Computed values

[DFT-LDA] Ni7Hf4Ge6 (space group Im-3m, #229), +4.5% biaxial strain parallel to (001): DOS near EF (about ±0.4 eV) = 0.695 states/eV per atom
[DFT-LDA] TiCrCN (space group Cm, #8), -0.75% biaxial strain parallel to (001): DOS near EF (about ±0.4 eV) = 0.533 states/eV per atom, maximum local spin moment = 1.191 Bohr magnetons